Computed values

Formula & Space group & Theory & Magnetic moment [μB/atom] & expt. \\
\hline
Mn$_{2}$Sb & P$\bar{6}$2m, no. 189 & PBEsol & 1.82 & Mn2Sb (Cu2Sb (C38) type, P4/nmm): saturation moment per atom = 0.624 μB (extrapolated to 0 K, magnetization) \\